{"formula": "Ag2SnSe3", "sg": "Cmc21, orthorhombic", "xc": "PET-OMat-S (machine-learned potential)", "lowest zone-center optical phonon frequency (negative if imaginary) [1/cm]": 25.12}
{"formula": "tetragonal CePdAl3", "xc": "DFT (PBEsol)", "lowest zone-center optical phonon frequency (negative if imaginary) [1/cm]": 86.32}
{"formula": "LaPdCuSn2", "sg": "P21/m, monoclinic", "xc": "DFT (PBEsol)", "lowest zone-center optical phonon frequency (negative if imaginary) [1/cm]": 45.42}
{"formula": "SnGeSiO6", "sg": "P312", "xc": "MACE-MPA-0 (machine-learned potential)", "lowest zone-center optical phonon frequency (negative if imaginary) [1/cm]": 198.0}
{"formula": "TaCu5", "sg": "P4/mmm, tetragonal", "xc": "PET-OMat-S (machine-learned potential)", "lowest zone-center optical phonon frequency (negative if imaginary) [1/cm]": 83.54}
{"formula": "Hf5Ru4Co", "sg": "P4/mmm", "xc": "DFT (PBEsol)", "lowest zone-center optical phonon frequency (negative if imaginary) [1/cm]": 44.96}
{"formula": "LiRuO3", "sg": "R-3c, rhombohedral", "xc": "MACE-MPA-0 (machine-learned potential)", "lowest zone-center optical phonon frequency (negative if imaginary) [1/cm]": -185.2}
{"formula": "Co2PdNi5", "sg": "R3m", "xc": "EAM (force field)", "lowest zone-center optical phonon frequency (negative if imaginary) [1/cm]": 47.90}
{"formula": "Li4SrBi2", "sg": "R-3m, rhombohedral", "xc": "DFT (PBEsol)", "lowest zone-center optical phonon frequency (negative if imaginary) [1/cm]": 47.66}
{"formula": "HgTl4S2", "sg": "P-1", "xc": "DFT (PBEsol)", "remark": "doubtful: it relaxed to a cell whose proportions differ from the given one's by over 8%", "lowest zone-center optical phonon frequency (negative if imaginary) [1/cm]": 26.82}
{"formula": "Ca3IrSn3", "sg": "C2/m, monoclinic", "xc": "DFT (PBEsol)", "lowest zone-center optical phonon frequency (negative if imaginary) [1/cm]": 47.10}
{"formula": "Mg2Sc2Ag3", "sg": "R-3m, rhombohedral", "xc": "DFT (PBEsol)", "lowest zone-center optical phonon frequency (negative if imaginary) [1/cm]": 65.43}
{"formula": "Y6CSe5", "sg": "C2/m, monoclinic", "xc": "DFT (PBEsol)", "lowest zone-center optical phonon frequency (negative if imaginary) [1/cm]": 84.92}
{"formula": "Co5NiGa6", "sg": "Cmmm, orthorhombic", "xc": "DFT (PBEsol)", "lowest zone-center optical phonon frequency (negative if imaginary) [1/cm]": 101.4}
{"formula": "YCu3Ga2", "sg": "P63/mmc, hexagonal", "xc": "PET-OMAD-S (machine-learned potential)", "lowest zone-center optical phonon frequency (negative if imaginary) [1/cm]": 48.11}
{"formula": "NiAgAl2", "sg": "P4/mmm, tetragonal", "xc": "DFT (PBEsol)", "lowest zone-center optical phonon frequency (negative if imaginary) [1/cm]": 93.97}
{"formula": "ScIrBi", "sg": "F-43m, cubic", "xc": "DFT (PBEsol)", "lowest zone-center optical phonon frequency (negative if imaginary) [1/cm]": 122.3}
{"formula": "ZrRu2Si2", "sg": "I4/mmm", "xc": "MACE-MPA-0 (machine-learned potential)", "lowest zone-center optical phonon frequency (negative if imaginary) [1/cm]": 79.96}
{"formula": "V3Ru2", "sg": "P4/mmm, tetragonal", "xc": "DFT (PBEsol)", "lowest zone-center optical phonon frequency (negative if imaginary) [1/cm]": 63.18}
{"formula": "Nb4Ru5Zn", "sg": "P4/mmm, tetragonal", "xc": "MACE-MPA-0 (machine-learned potential)", "lowest zone-center optical phonon frequency (negative if imaginary) [1/cm]": 50.92}
{"formula": "Hf2TiS5Se", "sg": "Cm, monoclinic", "xc": "PET-OMat-S+D3(BJ) (machine-learned potential)", "lowest zone-center optical phonon frequency (negative if imaginary) [1/cm]": -60.16}
{"formula": "LaRh2P2", "sg": "I4/mmm, tetragonal", "xc": "PET-OMAD-S (machine-learned potential)", "lowest zone-center optical phonon frequency (negative if imaginary) [1/cm]": 82.81}
{"formula": "CuAsSe2", "sg": "Pnma, orthorhombic", "xc": "MACE-MPA-0+D3(BJ) (machine-learned potential)", "lowest zone-center optical phonon frequency (negative if imaginary) [1/cm]": 23.39}
{"formula": "Ta2NbIn2Se6", "sg": "R32", "xc": "MACE-MPA-0 (machine-learned potential)", "lowest zone-center optical phonon frequency (negative if imaginary) [1/cm]": 30.09}